DFT results

We ran r²SCAN on Pd12ZnAl3 [P4/mmm, No. 123] and found that its ε″ (interband, 3 eV) is 12 and its ε″ (interband, 5 eV) is 5.8.
We ran r²SCAN on Sr2AuAl7 [P-4m2] and found that its ε″ (interband, 0.5 eV) is 35, its ε″ (interband, 0.75 eV) is 39, its ε″ (interband, 1 eV) is 27, its ε″ (interband, 1.25 eV) is 26, its ε″ (interband, 1.5 eV) is 24 and its ε″ (interband, 2 eV) is 29.
When EuPdAl4Si2 [P4/mmm] is calculated with r²SCAN, the ε″ (interband, 3 eV) is 19 and the ε″ (interband, 5 eV) is 8.5.
We ran r2SCAN+rVV10 on HfNb2Te2 [I4/mmm, No. 139] and found that its ε″ (interband, 0.5 eV) is 35, its ε″ (interband, 0.75 eV) is 22, its ε″ (interband, 1 eV) is 19, its ε″ (interband, 1.25 eV) is 16, its ε″ (interband, 1.5 eV) is 15 and its ε″ (interband, 2 eV) is 14.
When CaRhZnGe2 [I-4m2, No. 119] is calculated with r²SCAN, the ε″ (interband, 0.5 eV) is 58, the ε″ (interband, 0.75 eV) is 38, the ε″ (interband, 1 eV) is 28, the ε″ (interband, 1.25 eV) is 13, the ε″ (interband, 1.5 eV) is 11 and the ε″ (interband, 2 eV) is 8.6.
When C15 ZrNi2 is calculated with r²SCAN, the ε″ (interband, 3 eV) is 20 and the ε″ (interband, 5 eV) is 7.2.
We ran r²SCAN on BaMgCu2Si2 [P-3m1, No. 164] and found that its ε″ (interband, 0.5 eV) is 40, its ε″ (interband, 0.75 eV) is 12, its ε″ (interband, 1 eV) is 12, its ε″ (interband, 1.25 eV) is 12, its ε″ (interband, 1.5 eV) is 9.2 and its ε″ (interband, 2 eV) is 8.7.
We ran r²SCAN on BaAu3Ga [I4mm] and found that its ε″ (interband, 0.5 eV) is 61, its ε″ (interband, 0.75 eV) is 57, its ε″ (interband, 1 eV) is 41, its ε″ (interband, 1.25 eV) is 29, its ε″ (interband, 1.5 eV) is 14 and its ε″ (interband, 2 eV) is 21.
We ran r²SCAN on Y3RhPd2In2Sn [Amm2] and found that its ε″ (interband, 3 eV) is 13 and its ε″ (interband, 5 eV) is 7.2.
When YCo2Ga2B [P4/mmm, No. 123] is calculated with r²SCAN, the ε″ (interband, 3 eV) is 13 and the ε″ (interband, 5 eV) is 11.
We ran r²SCAN on Y4PdAl3 [P4/mmm, No. 123] and found that its ε″ (interband, 0.5 eV) is 25, its ε″ (interband, 0.75 eV) is 31, its ε″ (interband, 1 eV) is 38, its ε″ (interband, 1.25 eV) is 28, its ε″ (interband, 1.5 eV) is 29 and its ε″ (interband, 2 eV) is 27.
When TaNi2P [Pnma, No. 62] is calculated with r²SCAN, the ε″ (interband, 0.5 eV) is 48, the ε″ (interband, 0.75 eV) is 50, the ε″ (interband, 1 eV) is 47, the ε″ (interband, 1.25 eV) is 33, the ε″ (interband, 1.5 eV) is 26 and the ε″ (interband, 2 eV) is 25.
When Zr3RuCu2 [P4/mmm, No. 123] is calculated with r²SCAN, the ε″ (interband, 0.5 eV) is 74, the ε″ (interband, 0.75 eV) is 47, the ε″ (interband, 1 eV) is 33, the ε″ (interband, 1.25 eV) is 27, the ε″ (interband, 1.5 eV) is 27 and the ε″ (interband, 2 eV) is 19.
We ran r²SCAN on Ca2Cu2Al [Immm, No. 71] and found that its ε″ (interband, 3 eV) is 4.0 and its ε″ (interband, 5 eV) is 4.6.
We ran r²SCAN on La2PtCu4Ga3 [P-4m2] and found that its ε″ (interband, 0.5 eV) is 101, its ε″ (interband, 0.75 eV) is 58, its ε″ (interband, 1 eV) is 34, its ε″ (interband, 1.25 eV) is 26, its ε″ (interband, 1.5 eV) is 18 and its ε″ (interband, 2 eV) is 15.
When PaMn2Si2C [P4/mmm, No. 123] is calculated with r²SCAN, the ε″ (interband, 3 eV) is 14 and the ε″ (interband, 5 eV) is 10.
We ran r²SCAN on Sc5Ni9Si7 [P-6, No. 174] and found that its ε″ (interband, 3 eV) is 14 and its ε″ (interband, 5 eV) is 7.9.
When Ca7Sn3N2 [Cmmm, No. 65] is calculated with r²SCAN, the ε″ (interband, 3 eV) is 12 and the ε″ (interband, 5 eV) is 5.4.
When CaRhPdP2 [I-4m2] is calculated with r²SCAN, the ε″ (interband, 3 eV) is 9.8 and the ε″ (interband, 5 eV) is 6.1.
We ran r²SCAN on Pd4AgSb [C2/m, No. 12] and found that its ε″ (interband, 0.5 eV) is 86, its ε″ (interband, 0.75 eV) is 47, its ε″ (interband, 1 eV) is 34, its ε″ (interband, 1.25 eV) is 27, its ε″ (interband, 1.5 eV) is 21 and its ε″ (interband, 2 eV) is 15.
We ran r²SCAN on Ta2VMn [P4/mmm, No. 123] and found that its ε″ (interband, 3 eV) is 21 and its ε″ (interband, 5 eV) is 16.
When Ba4Pd3Ga [Pmm2, No. 25] is calculated with r²SCAN, the ε″ (interband, 3 eV) is 10 and the ε″ (interband, 5 eV) is 3.4.
When Mg8RuCu2 [Immm] is calculated with r²SCAN, the ε″ (interband, 3 eV) is 9.6 and the ε″ (interband, 5 eV) is 3.3.
When BaCaAgZn [F-43m] is calculated with r²SCAN, the ε″ (interband, 3 eV) is 7.4 and the ε″ (interband, 5 eV) is 3.4.